Simulation summary

We ran harmonic transition-state theory on optB88-vdW//rev-vdW-DF2 on metal–ligand bond cleavage on Rh(100) (Rh(cyclo[C(CH₂)CHCHCHCH])(chd)* → Rh(chd)* + cyclo[C(CH₂)CHCHCHCH]*) (chd: 1,3-cyclohexadiene) (remark: the same calculation in rev-vdW-DF2 missed its lab check on barriers) and found that its log₁₀(k_−1/s⁻¹), reverse step, per site with θ = 1 for each reacting adsorbate, T = 300 °C is 9.5.
We ran harmonic transition-state theory on rev-vdW-DF2 on the reaction Ru(C6H6)* + O* → Ru(cyclo[CCHCHCHCHCH])* + OH* on Ru(0001) (remark: this method missed its lab check on barriers; an adsorbate's ring lies on the surface, and has nearly left its metal) and found that its log₁₀(k_−1/s⁻¹), reverse step, per site with θ = 1 for each reacting adsorbate, T = 300 °C is 2.4.
We ran harmonic transition-state theory on r2SCAN+rVV10//rev-vdW-DF2 on the reaction Ru(tmm)(CO)3* → Ru(CH2C(CH)CH2)(CO)3* + H* on Al/Ru-terminated RuAl(110) (tmm: trimethylenemethane) (remark: the same calculation in rev-vdW-DF2 missed its lab check on barriers; a ligand is bound by another atom than usual; the slab's lower magnetic state isn't used) and found that its log₁₀(k_−1/s⁻¹), reverse step, per site with θ = 1 for each reacting adsorbate, T = 300 °C is -5.2.
We ran harmonic transition-state theory on r2SCAN+rVV10//rev-vdW-DF2 on NH₃* + I* → NH₂* + HI* over Mo(321) at an I precoverage of 6.3 per nm² (supercell area of 1.11 nm²) (remark: the same calculation in rev-vdW-DF2 missed its lab check on clean surfaces' barriers; an adsorbed state may be short-lived) and found that its log₁₀(k_−1/s⁻¹), reverse step, per site with θ = 1 for each reacting adsorbate, T = 300 °C is 6.0.
When the reaction Ir(EtCp)* + O* → Ir(cyclo[C(CH2CH2)CHCHCHCH])* + OH* on Ir(100) is calculated with harmonic transition-state theory on rev-vdW-DF2 (remark: this method missed its lab check on barriers; an adsorbate's ring lies on the surface, and has nearly left its metal), the log₁₀(k_−1/s⁻¹), reverse step, per site with θ = 1 for each reacting adsorbate, T = 300 °C is -0.2.
When the reaction Ti(CH3)2Cp2* → Ti(CH2)(CH3)Cp2* + H* on Si/Ti-terminated Ti5Si3(0001) is calculated with harmonic transition-state theory on optB88-vdW//rev-vdW-DF2 (remark: the same calculation in rev-vdW-DF2 missed its lab check on barriers; a bond is so stretched that an adsorbate may be little more than its pieces; the program warned about an electronic state; an adsorbate's ring lies on the surface, and has nearly left its metal; only an estimate, as no saddle converged), the log₁₀(k_−1/s⁻¹), reverse step, per site with θ = 1 for each reacting adsorbate, T = 300 °C is -6.9.
We ran harmonic transition-state theory on rev-vdW-DF2 on Ta(CH₃O)₄(NH₂)* → Ta(CH₃O)₃(NH₂)* + CH₃O* on the N-terminated ε-TaN(10-11) surface (remark: this method missed its lab check on barriers) and found that its log₁₀(k_−1/s⁻¹), reverse step, per site with θ = 1 for each reacting adsorbate, T = 300 °C is 0.5.
When the reaction SiH3CH3* → CH3* + SiH3* on Si-terminated IrSi(011) (axes b < a < c) precovered with 8.9 CH3 per nm² (supercell area of 1.57 nm²) is calculated with harmonic transition-state theory on optB88-vdW//rev-vdW-DF2 (remark: the same calculation in rev-vdW-DF2 missed its lab check on clean surfaces' barriers; the layer has a lower arrangement that the search missed; the barrier may be too high, as the path starts above the reactants' lowest state; counts from the reactant's rearranged layer; the top may be too high, as its layer is in a higher form than the reactant's; the barrier may be too low, as DFT didn't follow the whole path), the log₁₀(k_−1/s⁻¹), reverse step, per site with θ = 1 for each reacting adsorbate, T = 300 °C is -4.7 and the log10 γ (reaction probability per gas-phase collision with the surface, no blocking by the layer, 300 °C) is -25.5.
We ran harmonic transition-state theory on rev-vdW-DF2 on the reaction Al(iPr-amd)(C2H5)2* → Al(C2H5)2* + iPr-amd* on Al-terminated NiAl(100) (iPr-amd: N,N'-diisopropylacetamidinate) (remark: this method missed its lab check on barriers) and found that its log₁₀(k_−1/s⁻¹), reverse step, per site with θ = 1 for each reacting adsorbate, T = 300 °C is 1.1 and its log10 of the reactive sticking coefficient at 300 °C is 0.0.
We ran harmonic transition-state theory on optB88-vdW//rev-vdW-DF2 on SiH₂Cl₂* scission to SiH₂Cl* + Cl* on Si-terminated Mo₃Si (110) precovered by 8.9 Cl nm⁻² (supercell area of 1.35 nm²) (remark: the same calculation in rev-vdW-DF2 missed its lab check on clean surfaces' barriers; the layer rearranges into a higher form than its reference, and a lower one may exist; DFT didn't follow the whole path) and found that its log₁₀(k_−1/s⁻¹), reverse step, per site with θ = 1 for each reacting adsorbate, T = 300 °C is 4.4 and its log10 γ (reaction probability per gas-phase collision with the surface, no blocking by the layer, 300 °C) is -29.2.